Computed values

DFT (r2SCAN) run on Hf3SnO8 (P2) finished: mass density = 8.90 g cm⁻³, ΔE vs. competing phases = 34 meV per atom, atomization energy per atom = 7.04 eV/atom
DFT (r2SCAN) run on Ra3Lu4O9 (R-3m) finished: mass density = 9.52 g cm⁻³, ΔE vs. competing phases = -38 meV per atom, atomization energy per atom = 6.38 eV/atom
DFT (r2SCAN) run on Y3CrC3 (Cmcm) finished: mass density = 5.18 g cm⁻³, ΔE vs. competing phases = -13 meV per atom, atomization energy per atom = 5.95 eV/atom, DOS at EF = 0.32 per eV per atom
DFT (r2SCAN) run on Mn2Fe3Ga3 (Pmmm) finished: mass density = 7.80 g cm⁻³, ΔE vs. competing phases = 47 meV per atom, atomization energy per atom = 3.76 eV/atom, DOS at EF = 0.51 per eV per atom